Calculated properties

crystal  system  functional  remark  result
Si(111)-F surface with 3.5 nm⁻² of additional adsorbed F on top of one F per top Si atom  periodic surface cell, 1.15 nm² in area  r²SCAN+rVV10  a rebuilt layer, which a real surface needn't reach  mean QTAIM (Bader) atomic charge in the starting surface, surface Si subsequently bonded to 1 added F 0.88 e; post-modification mean Bader charge of surface Si bound to 1 added F 1.56 e; mean Si–Si back-bond length before modification, for back bonds that stay intact, surface Si bonded to 1 of the added F 2.345 Å; mean Si–Si back-bond length after modification, intact back bonds of surface Si bonded to 1 added F 2.380 Å
hexagonal La₂O₃(0001), originally bare, with an adsorbed HF density of 7.5 nm⁻²  periodic surface cell, 1.20 nm² in area  r²SCAN+rVV10  a rebuilt layer, which a real surface needn't reach  mean QTAIM (Bader) atomic charge in the starting surface, surface La subsequently bonded to 1 added F 2.09 e; post-modification mean Bader charge of surface La bound to 1 added F 2.18 e; avg. La-O back bond length, surface before modification, intact bonds, surface La with 1 added F 2.519 Å; mean bond distance from surface La carrying 1 added F to its back-bonded O neighbours, intact bonds, after modification 2.498 Å
initially bare α-Al2O3(1-102), after replacing 6.6 O per nm² by 2 Br each  1.22 nm² cell  r²SCAN+rVV10  a rebuilt layer, which a real surface needn't reach  pre-modification mean Bader charge, lifted surface Al bonded to 3 added Br 2.58 e; mean Bader charge on the modified surface, lifted Al bonded to 3 added Br 2.46 e; Al–O bond length before modification, averaged over the intact back bonds of raised surface Al bonded to 3 added Br 1.938 Å; average post-modification Al–O bond distance over the unbroken backbonds of lifted surface Al coordinated to 3 added Br 1.821 Å
initially bare anatase TiO2(001), after adsorbing 7.0 HBr per nm²  1.28 nm² cell  r²SCAN+rVV10  a rebuilt layer, which a real surface needn't reach; the starting surface has a lower form  mean QTAIM (Bader) atomic charge in the starting surface, surface Ti subsequently bonded to 1 added Br 2.29 e; post-modification mean Bader charge of surface Ti bound to 1 added Br 2.29 e; avg. Ti-O back bond length, surface before modification, intact bonds, surface Ti with 1 added Br 1.961 Å; mean bond distance from surface Ti carrying 1 added Br to its back-bonded O neighbours, intact bonds, after modification 1.918 Å